crystal; case; method; remark; result
α-cristobalite SiO2(101) with 4.9 single silanols per nm²; "surface O atom (bonded to Si, and to Hf of the adsorbate; 0.3 Å below the adsorbate-free surface's top heavy atom) beside the adsorbed product of the step O-HfCl3* + NH3 → O-HfCl2(NH2)* + HCl (earlier: HfCl4 binds at O-H and loses Cl as HCl), coverage 0.61 per nm²"; r²SCAN+rVV10; the product may have lower forms; "r(O-Si) 1.61 Å; O–Hf bond length to the adsorbate 1.93 Å"
acidic Ti–O hydrolysis (cluster: Ti(OH)₃-OTi(OH)₃, model for: TiO₂, etchant: aq. H₃O⁺); explicit solvation by 3 extra waters, 1 molar etchant, hydrolytic mechanism; ωB97M-V/SMD//B3LYP-D4; "this method missed its lab check; the metal has fewer neighbors than in many solids, so may react far more easily than its film; the metal may hold too few waters; ωB97M-V's barriers on metals are below measured ones; forms with a further bridge, which can be much lower, were left out"; "gas-phase electronic contribution to ΔG‡ at 25 °C -99.2 kJ mol⁻¹; solvation contribution to the Gibbs free energy of activation (implicit solvent, 25 °C) 55.0 kJ mol⁻¹; vibrational zero-point term in the activation Gibbs energy at T = 25 °C 17.5 kJ mol⁻¹; thermal enthalpy component of the free energy barrier at 25 °C -8.7 kJ mol⁻¹; −TΔS‡ at 25 °C 75.4 kJ mol⁻¹"
amorphous indium-zinc oxide (1:3 In:Zn); O atom (bonded to 1 In and 3 Zn at 1.98 to 2.18 Å), undefected host, quenched structure no. 1; DFT (r2SCAN); "such values missed their lab check; a learned potential made the glass"; "¹⁷O C_Q 2.26 MHz; electric-field-gradient (EFG) asymmetry η 0.38"
neutral Tc atom interacting with a neutral Rh atom in vacuum; lowest state found, impact parameter b = 0, vs. E_cm; scalar-relativistic CCSD(T); not checked against measurements; r_min at 3000 eV 0.4878 Å
neutral P atom interacting with a neutral In atom in vacuum; spin-polarized (unrestricted), lowest state found; scalar-relativistic CCSD(T); unlike r2SCAN's; number of spin-up minus spin-down electrons with the atoms 2 Å apart 0.00
gaseous GaH2Cl; name: chlorodihydridogallium; ωB97M-V//ωB97X-D3(BJ); -; "positive-ion energy change on relaxing from the neutral's geometry -0.25 eV; energy change of the anion on relaxation from the neutral geometry -0.51 eV"
polar orthorhombic (Pca21) Hf0.5Zr0.5O2 with Gd on 6.25% of the cation sites and compensating vacancies on 1.56% of the O sites; (111) film at +3% biaxial strain, one quasi-random Hf15Zr15Gd2O63 cell; DFT (r2SCAN); "not checked against measurements; the polar phase is strongly distorted"; "mean static relative permittivity at constant strain 32.4; through-thickness static dielectric constant at fixed strain 31.4; mean electronic dielectric constant 4.77; static dielectric constant for E ∥ a (long axis), clamped cell 21.9; low-frequency dielectric constant along [010], clamped cell 33.3; clamped static relative permittivity along the polar axis c 42.1"
SiHF₂(a) → SiF₂(a) + H(a) on the Ir(211) facet; -; optB88-vdW//rev-vdW-DF2; "the same calculation in rev-vdW-DF2 missed its lab check; the saddle is mainly another motion than the bond's breaking"; E_a from the adsorbed reactant 0.05 eV
one Zn atom on free-standing monolayer 1T-ZrS2 with one S vacancy in the upper face; where it lands from below; r²SCAN+rVV10; the spin state depends on the k-mesh; "Zn magnetic moment (Hirshfeld) 0.00 μ_B; total magnetic moment 2 μ_B"
disordered RuO2 layer on Ru(0001), with 3.8 OH per nm² (a model of ruthenium's native oxide); "HfCl4 adsorbed on a full inhibitor layer of acetic acid (bound by AcOH + OH* → C2H3O2* + H2O; 3.8 per nm²), less one molecule per cell,, 1.57 nm² cell, gas at 10 Pa"; transition-state theory on r²SCAN+rVV10; "not checked against measurements; a better pose may have been missed; one patch of a glass that a learned potential made; the reference layer relaxed to a lower form; with estimated vibrations"; log10 of the equilibrium fractional coverage by the intact molecule at 250 °C, ignoring reactions 0.0
gas-phase bond cleavage in TiCl₂Br₂⁻ yielding TiCl₂Br + Br⁻; -; ωB97M-V//ωB97X-D3(BJ); "not checked against measurements; unsure, as CCSD(T) disagrees"; ΔE of dissociation at 0 K 2.82 eV
Hf(NEtMe)4 adsorbed on Si(111), with one H on each top Si atom; intact molecule, surface coverage 0.65 nm^-2; r²SCAN+rVV10; -; "shortest nonbonded H···H distance between adsorbate and surface 2.20 Å; largest change in Hf-N bond length on adsorption 0.013 Å"